{"formula": "glassy Ga₂O₃", "case": "O atom (bonded to 3 Ga at 1.80 to 2.03 Å), defect-free, quenched sample 1", "xc": "LAK on r2SCAN geometries", "remark": "such values missed their lab check; a learned potential made the glass; the sign means little, as η is near 1", "nuclear quadrupole coupling constant C_Q of ¹⁷O [MHz]": -2.91}
{"formula": "dissociation of adsorbed Al(CH₃CH(CH₂)CH₃)2Cl into adsorbed Al(CH₃CH(CH₂)CH₃)Cl and CH₃CH(CH₂)CH₃ on Al/Ir-terminated IrAl(110)", "xc": "r2SCAN+rVV10//rev-vdW-DF2", "remark": "the same calculation in rev-vdW-DF2 missed its lab check; an adsorbate has partly split", "ETS − EIS, with the adsorbed reactant as initial state [eV]": 0.59}
{"formula": "MoI₃* dissociation to MoI₂* + I* at the (110) surface of molybdenum", "xc": "harmonic transition-state theory on RPBE//rev-vdW-DF2", "remark": "a bond is so stretched that an adsorbate may be little more than its pieces; the barrier may be too low, as DFT didn't follow the whole path", "decadic logarithm of the forward rate coefficient in s⁻¹ at 200 °C": 11.1, "decadic logarithm of the forward rate coefficient in s⁻¹ at 300 °C": 11.3, "decadic logarithm of the forward rate coefficient in s⁻¹ at 400 °C": 11.5, "lg(k_rev/s⁻¹) at 300 °C, site-normalised, unit coverages": 7.5}
{"formula": "wurtzite GaN doped with 16.7% In on the cation sites", "case": "stress-free, one quasi-random Ga40In8N48 cell, uniform polarization reversal through the layered hexagonal structure", "xc": "r2SCAN+rVV10", "remark": "not checked against measurements", "ΔEsw (switching barrier) [meV per formula unit]": 457.7, "end-point energy difference of the switching path (final minus initial) at fixed dopant arrangement [meV per formula unit]": 0.2, "Psp (half the switching charge along c) [μC/cm2]": 128.8}
{"formula": "mixed H/Br-terminated Si(100)-(2×1), made from the one-H-per-dimer-atom surface by replacing 5.1 H per nm² with Br", "case": "reaction H(surface) + 1/2 Br2(g) → Br(surface) + 1/2 H2(g), 1.18 nm² cell", "xc": "rev-vdW-DF2//r2SCAN+rVV10", "remark": "r2SCAN+rVV10 missed its lab check on metals", "mean energy change of the reaction on going from zero to this coverage [eV]": -1.32}
{"formula": "slab model of the tetragonal HfO₂ (112) surface (P42/nmc, free-standing, 8 cation layers)", "case": "indexed on a 3.6 × 3.6 × 5.2 Å cell, with 1 × (O replaced by NH) on each face per 36 Å² cell", "xc": "one-shot HSE06 on r2SCAN+rVV10 orbitals and geometries", "remark": "not checked against measurements", "E(parent bulk) − E(monoclinic P21/c bulk) [meV per cation]": 155.5}
{"formula": "gas-phase dissociative electron attachment e⁻ + BuPO3H2 → nBu⁻ + PO(OH)2", "case": "parent molecule: butylphosphonic acid", "xc": "PBE0-D3(BJ)//ωB97X-D3(BJ)", "remark": "not checked against measurements", "thermochemical reaction threshold ΔE(0 K) [eV]": 3.93}
{"formula": "solution-phase reaction Si(OH)₂(CH₃)₂ + HF → SiF(OH)(CH₃)₂ + H₂O (solvent: water)", "case": "undissociated molecules at 1 mol/L in pure water, no explicit solvent", "xc": "ωB97M-V/SMD//B3LYP-D4", "remark": "checked against only a few measurements; the continuum hydrates HF too weakly", "ΔG_rxn at 25 °C [kJ mol⁻¹]": -42.7, "ΔrE (electronic) [kJ mol⁻¹]": -51.4}
{"formula": "wurtzite AlN with O on 6.25% of the anion sites and compensating vacancies on 2.08% of the cation sites", "case": "(0001) film at -3% biaxial strain, Al47N45O3 cell, single domain", "xc": "DFT (r2SCAN)", "remark": "the same calculation in r2SCAN+rVV10 missed its lab check", "d33,f (clamped film, out-of-plane) [pm/V]": 2.13}
{"formula": "surface decomposition of SiCl₄* to SiCl₃* + Cl* on the Si termination of NbSi₂(101̄2)", "xc": "harmonic transition-state theory on RPBE//rev-vdW-DF2", "lg(k_rev/s⁻¹) at 300 °C, site-normalised, unit coverages": 0.8, "log10 of the reactive uptake coefficient per gas-surface collision at T = 300 °C": -12.4}
{"formula": "amorphous InGaZnO4 of low density (4.75 g/cm³)", "case": "H atom (neighbours Ga at 1.69 Å (which has 3 O), In at 2.12 Å (5 O); nearest O at 2.64 and 2.79 Å) at an O vacancy holding two H (charge +2; as one H on metal and a hydroxyl; the missing O was bonded to 2 In, 1 Ga and 1 Zn; nearest metals Ga at 1.9 Å, In at 2.2 Å, In at 2.6 Å, Zn at 2.6 Å and Zn at 3.5 Å)", "xc": "LAK on r2SCAN geometries", "remark": "such values missed their lab check, which had only other elements; a learned potential made the glass", "C_Q (e²qQ/h) of ²H [MHz]": 0.046, "electric field gradient asymmetry parameter": 0.53}
{"formula": "aqueous Si-O scission with F⁻ as the etching species (Si(OSiH₃)F₂-OSiH₃ cluster for SiO₂)", "case": "3 further explicit waters, etchant at 1 mol/L, associative path", "xc": "ωB97M-V/SMD//B3LYP-D4", "remark": "this method missed its lab check", "G_rel of the reactant complex (RC) at 25 °C, with the infinitely separated reactants set to zero [kJ mol⁻¹]": 15.2, "Gibbs free energy of the first intermediate (adduct) relative to the separated reactants at 25 °C [kJ mol⁻¹]": -9.1, "G_rel(TS2) at 25 °C (Si–O bond making, isolated reactants = 0) [kJ mol⁻¹]": 12.1, "Gibbs free energy of the second intermediate (adduct) relative to the separated reactants at 25 °C [kJ mol⁻¹]": 5.8, "ΔG(separated reactants → TS3) at 25 °C with 3 H transfers in TS3 [kJ mol⁻¹]": 47.7, "G_rel of the 3rd intermediate (adduct, T = 25 °C, zero at isolated reactants) [kJ mol⁻¹]": 30.1}
{"formula": "gas-phase dissociative electron attachment e⁻ + Rh(C5Me5)(CO)2 → Rh(C5Me5)(CO)⁻ + CO", "xc": "PBE0-D3(BJ)//ωB97X-D3(BJ)", "remark": "not checked against measurements", "thermochemical reaction threshold ΔE(0 K) [eV]": 1.18}
{"formula": "gas-phase dissociative ionization e⁻ + Nb(NtBu)(NEt2)2 → Nb(NtBu)(NEt2) + NEt2⁺ (rearranged) + 2 e⁻", "xc": "PBE0-D3(BJ)//ωB97X-D3(BJ)", "remark": "not checked against measurements; a ground state's spin is unsure", "thermochemical reaction threshold ΔE(0 K) [eV]": 8.94}
{"formula": "amorphous In-Zn-O with In:Zn = 1:3", "case": "Zn atom (bonded to 4 O; 4.00 Å from the defect) at an O vacancy (charge 0; the missing O was bonded to 1 In and 3 Zn; nearest metals Zn at 1.4 Å, Zn at 1.8 Å, In at 2.0 Å, Zn at 2.5 Å and Zn at 3.1 Å)", "xc": "DFT (r2SCAN)", "remark": "not checked against measurements; a learned potential made the glass; the structure isn't a minimum in HSE06; with the core hole its sign may differ", "initial-state Zn 1s core-level binding energy shift relative to the Zn average in the defect-free film [eV]": 0.16, "Zn 1s binding energy shift without final-state effects, relative to the same atom in the absence of the defect [eV]": -0.14}
{"formula": "freestanding (101̄0)-oriented film of wurtzite ZnO (P63mc, 6 cation layers thick)", "case": "2×1 cell, with 2 × (O replaced by NH) on each face per 34 Å² cell", "xc": "r2SCAN+rVV10", "remark": "not checked against measurements", "d_1,2 (cation layers numbered from the surface, mean of both surfaces) [angstrom]": 2.721, "d_2,3 (cation layers numbered from the surface, mean of both surfaces) [angstrom]": 2.784, "d_3,4 (cation layers numbered from the surface, mean of both surfaces) [angstrom]": 2.788}
{"formula": "Cl on O's site in a stack of amorphous Al₂O₃ between Ru(0001) electrodes", "case": "2.0 Å from the electrode's outer plane at interface 1, at a site bonded to 2 Al + 1 Ru, 10.5×10¹³ per cm²", "xc": "LAK", "remark": "one site in one model; the defect moves or rebonds away from this site", "number of electrons the electrode gains from the defect, from Bader analysis": 0.68, "QTAIM atomic charge of Cl [e]": -0.59}
{"formula": "amorphous In-Ga-Zn oxide (In:Ga:Zn = 10:1:1)", "case": "O atom (bonded to 3 In; to 3 In and 1 Ga without the defect; 2.55 Å from the defect) at an O vacancy (charge +2; the missing O was bonded to 2 In and 1 Ga; nearest metals In at 2.0 Å, In at 2.2 Å, Ga at 2.3 Å, In at 3.6 Å and Zn at 3.8 Å)", "xc": "HSE06 on r2SCAN geometries", "remark": "such values missed their lab check; a learned potential made the glass; includes a lasting rearrangement of the glass", "nuclear quadrupole coupling constant C_Q of ¹⁷O [MHz]": -4.36}
{"formula": "the gas-phase dissociative electron attachment e⁻ + ScCl2(NCO) → ScCl2⁻ + NCO", "xc": "r2SCAN-D4//ωB97X-D3(BJ)", "remark": "not checked against measurements", "thermochemical reaction threshold ΔE(0 K) [eV]": 3.79}
{"formula": "the reaction BN* → B* + N* on Al/Rh-terminated RhAl(110)", "xc": "r2SCAN+rVV10//rev-vdW-DF2", "remark": "not checked against measurements", "reaction energy E_rxn, non-interacting separate adsorbates [eV]": 0.93}
{"formula": "SiO₂ with an amorphous structure", "case": "one HCl molecule, at one cell's bottleneck, in a ring of 7 Si and 7 O atoms, centred 2.1 Å from the nearest atom of the undisturbed glass, closest contact H to O 2.06 Å", "xc": "r2SCAN+rVV10", "remark": "not checked against measurements; a learned potential made the glass", "activation energy for permeation, from the gas phase to the top of the easiest path through the glass [eV]": 1.03, "energy barrier for diffusion along the easiest path through the glass (highest point minus lowest-energy site) [eV]": 1.45, "ZPE correction to the activation energy of permeation [eV]": 0.06}
{"formula": "Ru substituting for Zr in amorphous Zr₄₁Si₁₁N₄₈", "case": "mean over sites", "xc": "RPBE on r2SCAN geometries", "remark": "not checked against measurements; a learned potential made the glass; some hops don't start from their lowest state; some hops differ from the host atom's; sites were chosen for an easy hop of the host's atom", "Eb(solute–V_Zr), neighbouring pair, positive for attraction [eV]": -0.44}
{"formula": "amorphous Si₃N₄ slab terminated by NH₂ (4.3 nm⁻²) and NH (4.3 nm⁻²)", "case": "Cl atom (bonded to Si; accepting an H bond from N; Cl-Si 2.21 Å) of intact adsorbed SiHCl3, coverage 0.86 per nm²", "xc": "r2SCAN ΔSCF on r2SCAN+rVV10 geometries", "remark": "not checked against measurements; one small patch, and a learned potential made the glass; the surface is metastable, as it has a lower form", "Cl 2p3/2 core-level shift with respect to Si-bound Cl in gaseous SiHCl₃ [eV]": -3.84, "initial-state component of the Cl 2p3/2 binding energy shift with respect to Cl bound to Si in gaseous SiHCl₃ [eV]": -2.51, "final-state component ΔE_final of the Cl 2p3/2 shift from Cl bonded to Si in SiHCl₃ gas [eV]": -1.33}
{"formula": "amorphous In-Ga-Zn oxide (In:Ga:Zn = 5:1:6)", "case": "In atom (bonded to 5 O; to 4 O without the defect; 2.61 Å from the defect) at interstitial H (charge -1; as a hydroxyl; nearest metals Zn at 2.3 Å, Zn at 2.3 Å, Zn at 2.5 Å, In at 2.6 Å and Ga at 2.7 Å)", "xc": "HSE06 on r2SCAN geometries", "remark": "such values missed their lab check, which had only other elements; a learned potential made the glass; it may ionize in a larger cell; metals trap two of the electrons, and in HSE06 such forms are almost never as stable as charge +1; includes a lasting rearrangement of the glass; the sign means little, as η is near 1", "¹¹⁵In NMR quadrupolar coupling parameter C_Q [MHz]": 174}